Crystal & Space group & System & Method & Remark & Result \\
\hline
β-Si3N4 & - & nitrogen vacancy paired with a magnesium substitutional on silicon, 3-fold Si-coordinated N site, mean distance 1.74 Å, total magnetic moment 1 μB for q = -2 and 0 μB for q = -3 & DFT-r2SCAN & the pair isn't bound at some charges; such values missed their lab check & PL FWHM (0 K, hole capture, initial charge -3) 0.56 eV \\
monoclinic HfO2 & P21/c & Br on O's site, on the O site with 3 Hf neighbours at a mean 2.08 Å, net spin 0 μB at charge +3 and 1 μB at charge +2 & DD-r2SCAN & it has rearranged away from the named sites; a lower electronic state was found; one charge is never the lowest (negative U); such values missed their lab check & spectral width of the emission at T = 0 K (e⁻ capture, initial q = +3) 0.71 eV \\